First-principles data

Formula; Symmetry; Theory; Result
Ca2ScAg3; P4/mmm; PBEsol; "resistivity times mean free path, ρλ (in the basal plane) 10.43 10⁻¹⁶ Ω m²; resistivity times mean free path, ρλ (along c) 14.21 10⁻¹⁶ Ω m²; Poisson's ratio (Hill average) 0.322; longitudinal speed of sound in a polycrystal 3.858 km/s; transverse speed of sound in a polycrystal 1.975 km/s; elastic Debye temperature 233.7 K"
TiPtS4; P-3m1; rVV10; formation energy -0.9 eV per atom
VWGe4; C2/m; optB88-vdW; volume 16 Å³ per atom
BaPtGa2; R-3m; PET-OMat-S (machine-learned potential); "elastic constant C44 21.13 GPa; Poisson's ratio (Hill average) 0.341; longitudinal speed of sound in a polycrystal 3.233 km/s; transverse speed of sound in a polycrystal 1.588 km/s; elastic Debye temperature 182.1 K"